- PtSe (P42/m): r2SCAN meta-GGA a-axis lattice constant 6.761 Å, c-axis lattice parameter 6.952 Å
- HfCo6Si6 (P6/mmm), Fe substituting for Co, 5.56% Fe: r2SCAN meta-GGA (remark: doubtful: the cells may differ in a second way, such as a distortion that only some of them made, so their differences needn't come from the stated change) N(E) within ~0.4 eV of EF 0.472 states/eV per atom